Computed values

Y–Sc co-doped polar o-phase ZrO2 (Pca2_1) with Y on 3.12% and Sc on 3.12% of cation sites, compensated by vacancies on 1.56% of O sites, stress-free, one quasi-random Zr30YScO63 cell, uniform polarization reversal through the tetragonal structure
functional: r2SCAN+rVV10
remark: not checked against measurements
switching barrier: 31.2 meV per formula unit
energy of the reversed state relative to the start, with the dopants left in place: 7.8 meV per formula unit
spontaneous polarization (half the charge switched along c): 49.2 μC/cm²

wurtzite GaN with Mg on 8.33% of the cation sites and O on 8.33% of the anion sites, stress-free, one quasi-random Ga44Mg4N44O4 cell, uniform polarization reversal through the layered hexagonal structure
functional: r2SCAN+rVV10
remark: not checked against measurements
switching barrier: 412.1 meV per formula unit
energy of the reversed state relative to the start, with the dopants left in place: 0.2 meV per formula unit